First-principles data

At the LDA level, the (011̄1) surface of Co₂Ga₃ [P3̄m1, No. 164] (spin-unpolarized) shows a surface energy per unit area of 1.7 J/m2.
According to r2SCAN, the (010) surface of AgSnF6 [P-1] has a surface energy per unit area of 0.2 J/m2.
According to r2SCAN, the (011̄2) surface of Li₃CuF₆ [R3̄, No. 148] has a surface energy per unit area of 0.5 J/m2.
According to r2SCAN+rVV10, the (110) surface of Ag₃TaSe₄ [P4̄3m, No. 215] has a surface energy per unit area of 0.5 J/m2.
According to r2SCAN, the (110) surface of RbAu₃Ga₂ [Pnma, No. 62] has a surface energy per unit area of 0.6 J/m2.
At the r2SCAN+rVV10 level, the (120) surface of orthorhombic TeF₆ shows a surface energy per unit area of 0.1 J/m2.
According to r2SCAN, the (101) surface of Ga2GeTe [I-42d] (remark: may be polar) has a surface energy per unit area of 0.7 J/m2.
At the r2SCAN level, the (301) surface of Pt₄Au₅ [I4/mmm, No. 139] shows a surface energy per unit area of 1.2 J/m2.